Simulation summary

- adsorbate-free Pt(111), surface Pt atom (bonded to 9 Pt, and to Ge of the adsorbate; 0.1 Å above the adsorbate-free surface's top heavy atom) beside the adsorbed product of the step GeH4 → GeH3* + H*, coverage = 0.94/nm2: RPBE ΔSCF on r²SCAN+rVV10 geometries (remark: its lab check passed, but had no case like this; the program warned about the relaxation's electronic state; the product may have lower forms) Pt 4f7/2 BE (vs. E_F, one-point calibration to experiment) 71.33 eV, Pt 4f7/2 BE shift from the substrate signal 0.27 eV